1. Se in P3₁21, S on a lattice site, 1 in 27: r2SCAN+rVV10 (remark: doubtful: it includes the strain energy of another functional's geometry) substitution energy 0.04 eV
2. MgZnGe2O6 in R3, N substituting for O (3-fold site), 1 in 24: SevenNet-l3i5+D3(BJ) (machine-learned potential) substitution energy 4.67 eV